Simulation summary

| crystal | space group | theory | result |
|---|---|---|---|
| Cs2SnBrCl3 | I4mm | r2SCAN with spin–orbit coupling | hole-band spin splitting 0.00 meV; CB spin splitting 0.00 meV |
| La3ScS6 | P21/m | r2SCAN with spin–orbit coupling | hole-band spin splitting 0.00 meV; VB spin-splitting coefficient α 0.00 eV Å; CB spin splitting 0.00 meV; conduction-band spin-splitting coefficient α 0.00 eV Å |
| InGaF4 | C2/c | r2SCAN with spin–orbit coupling | hole-band spin splitting 0.00 meV; VB spin-splitting coefficient α 0.00 eV Å; CB spin splitting 0.00 meV; conduction-band spin-splitting coefficient α 0.00 eV Å |
| LaAu3F12 | R-3c | r2SCAN with spin–orbit coupling | hole-band spin splitting 0.00 meV; VB spin-splitting coefficient α 0.00 eV Å; CB spin splitting 0.00 meV; conduction-band spin-splitting coefficient α 0.00 eV Å |
| GeAs2O4 | P21/c | r2SCAN with spin–orbit coupling | hole-band spin splitting 0.00 meV; VB spin-splitting coefficient α 0.00 eV Å; CB spin splitting 0.00 meV; conduction-band spin-splitting coefficient α 0.00 eV Å |
| SrCuInS3 | Cmcm | r2SCAN with spin–orbit coupling | hole-band spin splitting 0.00 meV; VB spin-splitting coefficient α 0.00 eV Å; CB spin splitting 0.00 meV; conduction-band spin-splitting coefficient α 0.00 eV Å |
| LiAgHfSe3 | P21/m | r2SCAN with spin–orbit coupling | hole-band spin splitting 0.00 meV; VB spin-splitting coefficient α 0.00 eV Å; CB spin splitting 0.00 meV; conduction-band spin-splitting coefficient α 0.00 eV Å |
| Rb3Y2InS6 | C2/m | r2SCAN with spin–orbit coupling | hole-band spin splitting 0.00 meV; VB spin-splitting coefficient α 0.00 eV Å; CB spin splitting 0.00 meV; conduction-band spin-splitting coefficient α 0.00 eV Å |
| NH4AgWS4 | I-4 | r2SCAN with spin–orbit coupling | hole-band spin splitting 13 meV; CB spin splitting 0.00 meV; conduction-band spin-splitting coefficient α 0.11 eV Å |
| K4La3BiO8 | R-3m | r2SCAN with spin–orbit coupling | hole-band spin splitting 0.00 meV; VB spin-splitting coefficient α 0.00 eV Å; CB spin splitting 0.00 meV; conduction-band spin-splitting coefficient α 0.00 eV Å |
| KZrPS5 | C2/m | r2SCAN with spin–orbit coupling | hole-band spin splitting 0.00 meV; VB spin-splitting coefficient α 0.00 eV Å; CB spin splitting 0.00 meV; conduction-band spin-splitting coefficient α 0.00 eV Å |
| Cu3Ta7O19 | P63/m | r2SCAN with spin–orbit coupling | hole-band spin splitting 0.00 meV; VB spin-splitting coefficient α 0.00 eV Å; CB spin splitting 0.00 meV; conduction-band spin-splitting coefficient α 0.00 eV Å |
| YInTe2 | C2/m | r2SCAN with spin–orbit coupling | hole-band spin splitting 0.00 meV; VB spin-splitting coefficient α 0.00 eV Å; CB spin splitting 0.00 meV; conduction-band spin-splitting coefficient α 0.00 eV Å |
| Sr2ScSbO6 | I4/m | r2SCAN with spin–orbit coupling | hole-band spin splitting 0.00 meV; VB spin-splitting coefficient α 0.00 eV Å; CB spin splitting 0.00 meV; conduction-band spin-splitting coefficient α 0.00 eV Å |
| IrHBr4 | C2/c | r2SCAN with spin–orbit coupling | hole-band spin splitting 0.00 meV; VB spin-splitting coefficient α 0.00 eV Å; CB spin splitting 0.00 meV; conduction-band spin-splitting coefficient α 0.00 eV Å |
| BiScO3 | P21/c | r2SCAN with spin–orbit coupling | hole-band spin splitting 0.00 meV; VB spin-splitting coefficient α 0.00 eV Å; CB spin splitting 0.00 meV; conduction-band spin-splitting coefficient α 0.00 eV Å |
| Cu2ScInO4 | P-3m1 | r2SCAN with spin–orbit coupling | hole-band spin splitting 0.00 meV; VB spin-splitting coefficient α 0.00 eV Å; CB spin splitting 0.00 meV; conduction-band spin-splitting coefficient α 0.00 eV Å |
| LiRaPO4 | P31c | r2SCAN with spin–orbit coupling | hole-band spin splitting 0.00 meV; CB spin splitting 1 meV; conduction-band spin-splitting coefficient α 0.07 eV Å |
| Ba(H2Se)(SeH)2 | Pmc21 | r2SCAN with spin–orbit coupling | hole-band spin splitting 0.00 meV; CB spin splitting 0.00 meV |
| MgGeI4 | C2/m | r2SCAN with spin–orbit coupling | hole-band spin splitting 0.00 meV; VB spin-splitting coefficient α 0.00 eV Å; CB spin splitting 0.00 meV; conduction-band spin-splitting coefficient α 0.00 eV Å |
| lithium tantalate (LiTaO3) | P-1 | r2SCAN with spin–orbit coupling | hole-band spin splitting 0.00 meV; VB spin-splitting coefficient α 0.00 eV Å; CB spin splitting 0.00 meV; conduction-band spin-splitting coefficient α 0.00 eV Å |
| lithium orthoplumbate (Li4PbO4) | Cmcm | r2SCAN with spin–orbit coupling | hole-band spin splitting 0.00 meV; VB spin-splitting coefficient α 0.00 eV Å; CB spin splitting 0.00 meV; conduction-band spin-splitting coefficient α 0.00 eV Å |
| C27H34N6RuSi3 | R3 | r2SCAN with spin–orbit coupling | hole-band spin splitting 46 meV; CB spin splitting 1 meV |
| SrZn2N2 | C2/m | r2SCAN with spin–orbit coupling | hole-band spin splitting 0.00 meV; VB spin-splitting coefficient α 0.00 eV Å; CB spin splitting 0.00 meV; conduction-band spin-splitting coefficient α 0.00 eV Å |
| PbBiO2(NO3) | Cm | r2SCAN with spin–orbit coupling | hole-band spin splitting 0.00 meV; CB spin splitting 15 meV; conduction-band spin-splitting coefficient α 0.13 eV Å |
| Li2LaNpO6 | R-3 | r2SCAN with spin–orbit coupling | hole-band spin splitting 0.00 meV; VB spin-splitting coefficient α 0.00 eV Å; CB spin splitting 0.00 meV; conduction-band spin-splitting coefficient α 0.00 eV Å |
| AgV2AsO8 | P-3m1 | r2SCAN with spin–orbit coupling | hole-band spin splitting 0.00 meV; VB spin-splitting coefficient α 0.00 eV Å; CB spin splitting 0.00 meV; conduction-band spin-splitting coefficient α 0.00 eV Å |
| C8H6F8N4O8 | P21/c | r2SCAN with spin–orbit coupling | hole-band spin splitting 0.00 meV; VB spin-splitting coefficient α 0.00 eV Å; CB spin splitting 0.00 meV; conduction-band spin-splitting coefficient α 0.00 eV Å |
| C24H24I2S2Si2 | P-1 | r2SCAN with spin–orbit coupling | hole-band spin splitting 0.00 meV; VB spin-splitting coefficient α 0.00 eV Å; CB spin splitting 0.00 meV; conduction-band spin-splitting coefficient α 0.00 eV Å |
| MgB12C2 | Imma | r2SCAN with spin–orbit coupling | hole-band spin splitting 0.00 meV; VB spin-splitting coefficient α 0.00 eV Å; CB spin splitting 0.00 meV; conduction-band spin-splitting coefficient α 0.00 eV Å |
| Li2TlSbCl6 | R-3 | r2SCAN with spin–orbit coupling | hole-band spin splitting 0.00 meV; VB spin-splitting coefficient α 0.00 eV Å; CB spin splitting 0.00 meV; conduction-band spin-splitting coefficient α 0.00 eV Å |
| C10H24ClGaN2O2 | P-1 | r2SCAN with spin–orbit coupling | hole-band spin splitting 0.00 meV; VB spin-splitting coefficient α 0.00 eV Å; CB spin splitting 0.00 meV; conduction-band spin-splitting coefficient α 0.00 eV Å |